DFT results

HfNb2Re (Immm), (103) surface by r²SCAN => E_vac − E_F 3.57 eV
CaMgPt2P2 (Pmc2_1), (120) surface by r²SCAN => E_vac − E_F 4.06 eV
ZnAl (R-3m), (10-14) surface by r²SCAN => E_vac − E_F 4.10 eV
BaNi2Al3 (P6/mmm), (10-10) surface, nonmagnetic calculation by r²SCAN => E_vac − E_F 2.34 eV